{"compound": "C3Si", "space_group": "P3m1, trigonal", "system": "+3.6% shear strain between [0001] and [1-100]", "method": "Tersoff (force field)", "energy difference ΔE with respect to the unstrained lattice [meV/atom]": 7.140, "tangential stress [GPa]": 7.199}